Computed values

PBE run on tetragonal CuIr (P4/mmm, #123) finished: density of states within about 0.2 eV of the Fermi energy = 1.561 states/eV per atom, ⟨vF⟩ = 3.334 10⁵ m/s, orientationally averaged unscreened plasma frequency = 7.347 eV, free-carrier plasma energy in the ab plane = 8.014 eV, Drude plasma frequency for light polarized along c = 5.787 eV, direction-averaged ρλ = 4.498 10⁻¹⁶ Ω m²
PBEsol run on rhombohedral Pb2Si3C3Sn2 (R3m, #160), at 4 GPa finished: density of states within about 0.2 eV of the Fermi energy = 0.251 states/eV per atom